First-principles data

PBEsol on HSE06 geometries predicts that an Al_Si-Crᵢ pair in Si-I (charge 0, spin 5/2, about C3v symmetry, nucleus: Cr with 9 Si at 2.50 to 2.77 Å and 1 Al at 2.51 Å, part of the defect and with the most spin) has a net unpaired spin inside the atomic Voronoi polyhedron of 3.254 electrons.